When BiAc3O in Pm-3m is calculated with r2SCAN+rVV10, the formation energy is -1.47 eV/atom. We ran r2SCAN meta-GGA on V3BiSr4Rb4O16 in P1 and found that its net magnetic moment is 0.00 μB/atom.